| compound | space group | method | remark | ω_max(Γ) [1/cm] |
|---|---|---|---|---|
| PdNi2 | I4/mmm | MACE-MPA-0 (machine-learned potential) | without LO-TO splitting | 241 |